When a Zn atom (bonded to 4 O at 1.89 to 1.99 Å) in amorphous InGaZnO4 (cooled at 270 K/ps) (defect-free, quenched sample 2) is calculated with HSE06 on r2SCAN geometries (remark: such values missed their lab check; a learned potential made the glass), the quadrupole coupling C_Q of ⁶⁷Zn is 20.8 MHz.